Simulation summary

- amorphous HfO2 with 6.7 OH per nm², reaction Hf(NMe2)4 → HfC8H24N4(H)* (in which the surface's O-H bond parts, with what it took from the surface in brackets; Hf(NMe2)4 = tetrakis(dimethylamido)hafnium) at a full inhibitor layer of (dimethylamino)trimethylsilane (bound by SiMe3(NMe2) + H* → SiC3H9* + C2H7N; 2.5 per nm²), less one molecule per cell,, 1.19 nm² cell, gas at 10 Pa: transition-state theory on ωB97M-V//r2SCAN+rVV10 (remark: not checked against measurements; from a constrained structure, not a true saddle; one patch of a glass that a learned potential made; with estimated vibrations) log10[k(250 °C)/s⁻¹] for the adsorbed precursor state reacting 7.9
- amorphous Ga-Zn-O with Ga:Zn = 1:5, Zn atom (neighbours O at 1.90, 1.96, 2.01 and 2.10 Å; nearest metal Ga at 2.95 Å; 2.63 Å from the defect) at interstitial H (charge +1; as a hydroxyl; nearest metals Zn at 2.4 Å, Zn at 2.6 Å, Zn at 2.6 Å, Zn at 3.0 Å and Ga at 3.0 Å): r²SCAN (remark: such values missed their lab check; a learned potential made the glass) ⁶⁷Zn NQCC (C_Q) 21.6 MHz, asymmetry η_Q of the quadrupole coupling tensor 0.85
- CpH adsorbed on Al/Ir-terminated IrAl(110): rev-vdW-DF2 d_min(C–Ir), adsorbate C to surface Ir 2.21 Å, r_max(C–C), adsorbate-internal bonds 1.52 Å
- Dy-substituted AlN in the rocksalt structure (Dy cation-site fraction 16.7%), stress-free, one quasi-random Al40Dy8N48 cell: r²SCAN (remark: the same calculation in r2SCAN+rVV10 missed its lab check) E − E_wz 432.5 meV per formula unit
- dissociative electron ionisation of an isolated CF3CF2CH3 molecule into CH3CF2⁺, neutral CF3 and 2 outgoing electrons, parent molecule: 1,1,1,2,2-pentafluoropropane: CCSD(T)//ωB97X-D3(BJ) thermochemical onset at 0 K 11.92 eV
- Ge dangling bond with three Ge back-bonds in the near-interface region of Ge(001) covered by GeO2, 1.5 Å into the Ge from interface 2, total charge +1, reaction: Ge-H → bare Ge + H in a nearby bond: r2SCAN + transition-state theory with a kT/h prefactor (remark: one path at one site in one model; more than one step, with one saddle converged; the products have a lower arrangement; a carrier stays in the bands, so the reacting atoms have another charge; not checked against measurements) base-10 logarithm of the reverse rate constant (s⁻¹) including zero-point energy at 125 °C 7.1, base-10 logarithm of the reverse rate constant (s⁻¹) including zero-point energy at 400 °C 9.7
- a-InGaZnO (In:Ga:Zn = 5:1:6), O atom (bonded to 1 In and 3 Zn; 3.02 Å from the defect) at an O vacancy holding one H (charge -1; as H on metal; the missing O was bonded to 4 In; nearest metals In at 1.7 Å, In at 2.2 Å, In at 2.3 Å, In at 2.6 Å and In at 3.7 Å): HSE06 on r2SCAN geometries (remark: such values missed their lab check; a learned potential made the glass; it may ionize in a larger cell; metals trap two of the electrons, and in HSE06 such forms are almost never as stable as charge +1; the sign means little, as η is near 1) C_Q(¹⁷O) 1.44 MHz
- an isolated pair of neutral Os and Pb atoms, lowest electronic state found, positive if the Pb end is positive: scalar-relativistic r2SCAN dipole moment with the atoms 0.45 Å apart 1.54 D, dipole moment with the atoms 0.5 Å apart -0.19 D, dipole moment with the atoms 0.6 Å apart 1.82 D, dipole moment with the atoms 0.7 Å apart 2.05 D, dipole moment with the atoms 0.8 Å apart 1.95 D, dipole moment with the atoms 0.9 Å apart 1.42 D
- amorphous SiO2 with 4.1 OH per nm², reaction O-H* + MoCl5 → O-MoCl4* + HCl at a full inhibitor layer of HCOOH (bound by HCOOH + OH* → CHO2* + H2O; 4.1 per nm²), less one molecule per cell,, 1.45 nm² cell, gas at 10 Pa: transition-state theory on HSE06-D3(BJ)//r2SCAN+rVV10 (remark: not checked against measurements; one patch of a glass that a learned potential made; the slab has a lower form; with estimated vibrations) log10[k(400 °C)/s⁻¹] for the adsorbed precursor state reacting -1.0
- vacuum-separated ZrO2 (111) slab containing 4 cation planes and constructed from the non-centrosymmetric orthorhombic structure (space group Pca2_1), polar axis c, with 1 × (F⁻ added on the positive face and O replaced by F on the negative face) per 46 Å² cell: one-shot HSE06 on r2SCAN+rVV10 orbitals and geometries (remark: this method missed its lab check; the k-mesh can miss a band edge) ionisation potential from the bulk valence band maximum at the positively polarised face 8.29 eV, E_vac − E_VBM(bulk) at the negative polar surface 7.99 eV
- bare Ru(0001), bis(ethylcyclopentadienyl)ruthenium adsorbed on a full inhibitor layer of chlorotrimethylsilane (bound by SiMe3Cl → SiC3H8Cl* + ½ H2; 1.9 per nm²), less one molecule per cell,, 1.57 nm² cell, gas at 10 Pa: transition-state theory on r2SCAN+rVV10 (remark: not checked against measurements; the inhibitors move aside, over an unknown barrier; the reference layer relaxed to a lower form; with estimated vibrations) log₁₀ of the equilibrium fractional surface coverage of the undissociated molecule at 250 °C, reactions excluded 0.0
- beta-Si3N4, C_Si-O_i, charge -2, atom: C with 1 O at 1.23 Å and 2 N at 1.43 to 1.44 Å, part of the defect: HSE06 ΔSCF on r2SCAN geometries (remark: such values missed their lab check) C 1s XPS chemical shift vs. C on the Si site (q = 0) -1.71 eV